First-principles data

* second TS in the H$_3$O⁺-mediated acidic hydrolysis of the Si-Ge linkage of Si(GeH$_3$)$_2$(OH)-GeH$_3$, a SiGe cluster, in water, 3 further explicit waters, etchant at 1 mol/L, direct path with no adduct; at this point: 3 H transfers: ωB97M-V/SMD//B3LYP-D4 IAO partial charge of the central Si 1.08 e, leaving Ge atom charge (IAO) -0.24 e
* 4H-silicon carbide in P6$_3$mc, #186, P-P pair (P$_{C}$–P$_{Si}$), hk pair with h on the C sublattice and k on the Si sublattice, net magnetic moment 1 μB when the charge is +1 and 0 μB when it is 0: HISS (remark: one charge is never the lowest (negative U); from an extrapolated curve; such barriers missed their lab check, and real ones can be far lower) classical barrier for electron capture at charge state +1 (configuration-coordinate diagram) 0.01 eV, classical hole capture barrier at charge 0 from the configuration coordinate diagram 1.46 eV
* HfAl intermetallic in Cmcm, #63, N-vacancy pair (N$_{i}$–Vac$_{Al}$), in a hole beside the vacant site: r2SCAN meta-GGA relaxation volume V$_{rel}$ calculated with a supercell of 192 lattice sites -2.2 Å³, shortest defect–Al distance 2.08 Å, offset of the N atom from the centre of the vacant lattice site 2.09 Å
* alpha-alumina, Al-site Ni, charge -1, spin 1, about C3 symmetry, nucleus: Ni with 6 O at 1.98 to 2.07 Å, part of the defect and with the most spin: PBEsol on HSE06 geometries (remark: transition-metal guests' couplings missed their lab check; the orbital term is left out, and may be large) b(⁶¹Ni) (A∥ = a$_{iso}$ + 2b) 2.25 MHz
* AlI$_3$ on Al/Ni-terminated NiAl(110) with preadsorbed acac (2.4 nm⁻²), 1.64 nm² cell, acac: acetylacetonate: RPBE//rev-vdW-DF2 (remark: the same calculation in rev-vdW-DF2 missed its lab check on clean surfaces; it may split as it lands) E$_{ads}$ (negative if bound) 0.66 eV
* the gas-phase dissociation MnCp(CO)(N2) → MnCp(CO) + N2: PBE0-D3(BJ)//ωB97X-D3(BJ) (remark: not checked against measurements; a ground state's spin is unsure) bond dissociation energy at 0 K 0.23 eV
* ZB gallium arsenide, Ga-Te pair (Ga$_{As}$–Te$_{As}$), charge 0, spin 1/2, about Cs symmetry, nucleus: As with 4 Ga at 2.43 to 2.49 Å, 3.96 Å from the atom with the most spin, mean of 2 alike: PBEsol on HSE06 geometries (remark: the isotropic part lacks core polarization; in a test radical the isotropic part was over 25% off the all-electron value) A$_{iso}$(⁷⁵As) 25.6 MHz, axial hyperfine interaction parameter b for ⁷⁵As (where A∥ = a + 2b) 10.3 MHz
* the reaction Rh(acac)(cod)* → Rh(cyclo[CH2CH2CHCHCH2CHCHCH])(acac)* + H* on Rh(211) precovered with 11.2 H per nm², 1.78 nm² cell, acac: acetylacetonate, cod: 1,5-cyclooctadiene: rev-vdW-DF2 r(C···H) of the scissile bond in the transition structure 1.55 Å, imaginary frequency of the transition state (magnitude, rigid slab) 626 1/cm, net QTAIM charge on the adsorbate in the transition state -0.07 e, ZPE correction to E$_a$,fwd -0.13 eV
* Zr on Ta's site in amorphous Ta4N, mean over sites: PBEsol on r2SCAN geometries (remark: not checked against measurements; a learned potential made the glass) energy of substitution with Zr and Ta chemical potentials taken from the bulk elements 0.00 eV
* β-Ga2O3 in C2/m, S on O's site next to a vacancy of O, on the O site with 3 Ga neighbours at a mean 1.91 Å and the O site with 3 Ga neighbours at a mean 1.87 Å, net spin 1 μB at charge +1 and 0 μB at charge 0, in a metastable form at charge +1: r2SCAN meta-GGA (remark: one charge is never the lowest (negative U); this method missed its lab check) (0/+1) thermodynamic transition level above the valence band edge 1.12 eV, (0/+1) thermodynamic transition level below the conduction band edge 1.90 eV
* amorphous multicomponent oxide with In, Ga and Zn cations in a mole ratio of 1:3:6, Zn atom (bonded to 5 O; 3.90 Å from the defect) at an O vacancy holding one H (charge +1; as H on metal; the missing O was bonded to 1 In, 1 Ga and 2 Zn; nearest metals Zn at 1.9 Å, Zn at 2.0 Å, Ga at 2.4 Å, In at 2.4 Å and Zn at 2.9 Å): HSE06 on r2SCAN geometries (remark: such values missed their lab check; a learned potential made the glass) ⁶⁷Zn quadrupole coupling constant (C_Q) 17.1 MHz
* Si0.5Ge0.5(100), with OH on each dimer's Si and H on its Ge, on alternate sides of the row, C atom (in C5H2F6O2; bonded to O and 2 C, and to Ge of the surface) of reacted hexafluoroacetylacetone (enol) (inserted into a surface Ge-Si bond), coverage 0.82 per nm²: r2SCAN on r2SCAN+rVV10 geometries (remark: one random arrangement of the alloy; other products may be lower) Bader effective charge of carbon in the ground state 0.32 e, final-state partial charge on C from Bader analysis, including the charge of the core hole -0.52 e, change in adsorbate Bader electron population from the ground state to the core-hole state (overestimates electron transfer) 0.47
* pristine Al(111), ordered monolayer of the phosphonic acid C4H11O3P (R-PO(OH)2 → RPO3* + H2, R = butyl), coverage 4.15 molecules nm⁻², 2 per surface cell: BEEF-vdW on rev-vdW-DF2 geometries (remark: not checked against measurements) bare-substrate work function 4.27 eV
* stepped Pt(100) surface with a single Pd adatom at a close-packed step: transition-state theory on RPBE with r2SCAN+rVV10's prefactor (remark: the same calculation in r2SCAN+rVV10 missed its lab check on barriers) per-path rate constant for hopping along the foot of the step at 25 °C 83000 s⁻¹, per-path rate constant for hopping along the foot of the step at 100 °C 2.9e+06 s⁻¹, per-path rate constant for hopping along the foot of the step at 250 °C 1.7e+08 s⁻¹, per-path rate constant for hopping along the foot of the step at 400 °C 1.6e+09 s⁻¹
* amorphous multicomponent oxide with In, Ga and Zn cations in a mole ratio of 4:1:1, In atom (bonded to 6 O; 3.64 Å from the defect) at an O vacancy (charge +2; the missing O was bonded to 4 In; nearest metals In at 2.0 Å, In at 2.6 Å, In at 2.6 Å, In at 2.7 Å and In at 3.6 Å): r2SCAN meta-GGA (remark: such values missed their lab check, which had only other elements; a learned potential made the glass; includes a lasting rearrangement of the glass) quadrupole coupling constant C_Q of ¹¹⁵In 114 MHz, EFG asymmetry parameter η 0.89
* dissociation of SiH$_3$N(CH$_3$)$_2$* into SiH$_2$N(CH$_3$)$_2$* and H* on the Si-terminated C54 TiSi$_2$(111) surface precovered with 13.2 F atoms/nm², periodic surface cell of 1.36 square nanometres: harmonic transition-state theory on RPBE//rev-vdW-DF2 (remark: the surface itself rearranges; the layer rearranges into a lower form than its reference; it may split as it lands; the layer has a lower arrangement that the search missed; the barrier may be too high, as the path starts above the reactants' lowest state; counts from the reactant's rearranged layer; the top may be too high, as its layer is in a higher form than the reactant's; the search may have missed a lower arrangement of the layer; may include a further rebuilding of the surface; the layer is metastable; may be too fast, as any rise to the separated fragments isn't counted) log10 of the rate constant of the forward reaction in s⁻¹ at 200 °C 2.3, log10 of the rate constant of the forward reaction in s⁻¹ at 300 °C 4.4, log10 of the rate constant of the forward reaction in s⁻¹ at 400 °C 5.9
* HfSiO$_4$ (hafnium silicate) in I4$_1$/amd, #141, N-vacancy pair (N$_{O}$–Vac$_{O}$), charge +3, atom: Hf with 6 O at 2.02 to 2.31 Å and 1 N at 2.34 Å, 2.3 Å from the defect: PBEsol ΔSCF on r2SCAN geometries (remark: such values missed their lab check, which had only other elements; the frozen core may make Hf's shifts 10 to 20% too large) Hf 4f core-electron binding energy shift (ΔCEBE) relative to the pristine lattice 1.00 eV
* Ru$_{36}$Si$_{24}$N$_{40}$ as a non-crystalline solid, generated by the melt-quench method, ionic motion neglected: r2SCAN + Kubo-Greenwood on PBEsol geometries (remark: this method missed its lab check on glasses; the true value may be far higher, owing to localization; glasses richer in Si come out far too low; some light atoms bonded to each other; its elements have begun to separate, so it may depend on the cell's size; quenched so fast that a real film may be bonded otherwise; not fully relaxed; a learned potential made the glass) ρ$_0$ 423 μΩ·cm
* Hf2Si in I4/mcm, randomly placed Hf vacancies, 6.2 per 100 lattice sites, or 9% of the Hf sites: DFT (PBEsol) (remark: not fully relaxed) electronic density of states at the Fermi energy, N(E$_F$) 0.67 states/(eV atom)
* cubic yttrium oxide in Ia$\bar{3}$, #206, Al-Al pair (Al$_{Y}$–Al$_{Y}$), charge +1, spin 1/2, on the Y site with 6 O at a mean 2.28 Å and the Y site with 6 O at a mean 2.28 Å, about C1 symmetry, nucleus: Y with 6 O at 2.21 to 2.50 Å, 2.5 Å from the atom with the most spin, mean of 2 alike: PBEsol on HSE06 geometries (remark: a lower, rearranged state exists; the isotropic part lacks core polarization) isotropic HFCC of ⁸⁹Y 4.00 MHz, A$_{dip}$(⁸⁹Y) (A∥ = A$_{iso}$ + 2A_dip) 0.13 MHz
* isolated Zn adatom at the A step of stepped Co(0001) (square microfacet): transition-state theory on r2SCAN+rVV10 with RPBE's prefactor (remark: this method missed its lab check on barriers; only a scale, as the barrier is under 3 kT) per-path rate constant for hopping along the foot of the step at 400 °C 2.1e+11 s⁻¹
* a-HfO$_2$-coated a-InGaZnO$_4$, O atom (bonded to 1 H at 0.98 Å, 1 Ga at 1.96 Å, 1 Zn at 1.97 Å and 1 In at 2.26 Å; bonded to the added H; 4.9 Å into the amorphous InGaZnO4 from the interface) at an O vacancy with added 2 H (charge +4; 5.5 Å into the amorphous InGaZnO4 from the interface) in a stack: HSE06 ΔSCF (remark: atoms' shifts narrowly missed their lab check; one small model of the interface; includes a wider rearrangement of the stack; atoms move off their sites; the passivant doesn't stay bonded at the defect) O 1s CLS vs. the same atom with the defect absent 2.23 eV
* Ru(0001)/w-AlN(0001)/Ru(0001) junction in short circuit, 8 cation planes thick, hcp Ru strained to fit the film, abrupt single-domain model, with 1/3 H added for each outermost cation at its top interface, polarized toward the top interface, at the interface that the polarization points away from: r2SCAN+rVV10 (remark: not checked against measurements) area-normalised count of contacts from film nitrogen to electrode ruthenium 16.0 per nm², d$_{min}$(N_film–Ru_electrode) 2.16 Å, mean contact distance between the film's nitrogen and the electrode's ruthenium atoms 2.28 Å, area-normalised count of contacts from film aluminum to electrode ruthenium 20.0 per nm², d$_{min}$(Al_film–Ru_electrode) 2.74 Å, mean contact distance between the film's aluminum and the electrode's ruthenium atoms 2.95 Å
* reaction Si2H6* → 2 SiH3* on Ni-terminated δ-Ni2Si(100) (axes b < a < c) precovered with 5.7 CO per nm², periodic surface cell of 1.05 square nanometres: optB88-vdW//rev-vdW-DF2 (remark: the same calculation in rev-vdW-DF2 missed its lab check on clean surfaces' barriers; an adsorbate has partly split; it may split as it lands; the layer rearranges into a higher form than its reference, and a lower one may exist) activation energy from the adsorbed reactant 0.35 eV